{"compound": "InSbSe", "space_group": "Cm", "system": "T/K = 600", "method": "r²SCAN+rVV10", "phonon thermal conductivity in the a direction inside one 100 nm grain [W/(m K)]": 0.82, "single-grain lattice thermal conductivity κl (b axis, 100 nm grain) [W/(m K)]": 1.7, "κL along c in a single 100 nm grain [W/(m K)]": 0.50}
{"compound": "HfZnBa2S5", "space_group": "Cmc21", "system": "T/K = 600", "method": "r²SCAN+rVV10", "phonon thermal conductivity in the a direction inside one 100 nm grain [W/(m K)]": 1.3, "single-grain lattice thermal conductivity κl (b axis, 100 nm grain) [W/(m K)]": 0.48, "κL along c in a single 100 nm grain [W/(m K)]": 0.59}
{"compound": "CsPrS2O8", "space_group": "Pnna", "system": "T/K = 300", "method": "r²SCAN", "phonon thermal conductivity in the a direction inside one 100 nm grain [W/(m K)]": 0.90, "single-grain lattice thermal conductivity κl (b axis, 100 nm grain) [W/(m K)]": 0.44, "κL along c in a single 100 nm grain [W/(m K)]": 1.1}
{"compound": "MgMnGa4Se8", "space_group": "C2", "system": "at 600 K", "method": "r²SCAN+rVV10", "phonon thermal conductivity in the a direction inside one 100 nm grain [W/(m K)]": 1.6, "single-grain lattice thermal conductivity κl (b axis, 100 nm grain) [W/(m K)]": 2.4, "κL along c in a single 100 nm grain [W/(m K)]": 1.6}